## rutile (titanium(IV) oxide), Al replacing Ti (Al_{Ti}), charge 0, spin 1/2, about C1 symmetry, nucleus: Al with 6 O at 1.87 to 1.95 Å, part of the defect, 1.95 Å from the atom with the most spin
PBEsol on HSE06 geometries results
remark: the isotropic part lacks core polarization
²⁷Al isotropic hyperfine coupling constant: -15.8 MHz
axial part b of the aluminum-27 hyperfine interaction (A∥ = A_iso + 2b): 0.66 MHz

## NHNH(a) → 2 NH(a) over Rh(111)
rev-vdW-DF2 results
stretched N–N distance of the dissociating bond in the transition state: 1.83 Å
ν_imag of the transition state (magnitude, slab frozen): 584 cm^-1
total net Bader charge of the adsorbed species in the TS geometry: -0.69 e
change in forward activation energy on including zero-point energy: -0.08 eV

## interstitial P in the subsurface of Si-terminated C54-TiSi2(111), axes a < b < c, 1.5 P atoms/nm², most stable site up to 2.15 Å deep
rev-vdW-DF2 results
remark: the clean surface is partly reconstructed; a host atom moved far off its site; metastable, as a structure with a displaced host atom lies over 1 eV lower
height of P relative to the top atomic plane of the clean surface: -2.62 Å
shortest d(P–Si): 2.22 Å
shortest d(P–Ti): 2.37 Å
net Bader charge of P: -1.26 e

## amorphous In-Ga-Zn oxide (In:Ga:Zn = 1:1:2), Zn atom (neighbours O at 1.85, 1.86 and 2.02 Å; nearest metal In at 3.05 Å; 2.39 Å from the defect) at an O vacancy (charge +1; the missing O was bonded to 1 In, 1 Ga and 2 Zn; nearest metals In at 1.8 Å, Zn at 2.4 Å, Zn at 2.4 Å, Ga at 2.7 Å and Zn at 3.4 Å)
LAK on r²SCAN geometries results
remark: a learned potential made the glass; this form is never the stable one in HSE06
s-channel spin population in the atom's projector augmented-wave sphere: -0.003 electrons
p-orbital spin population in the atom's PAW sphere: 0.013 electrons
nd↑ − nd↓ in the atom's PAW sphere: 0.024 electrons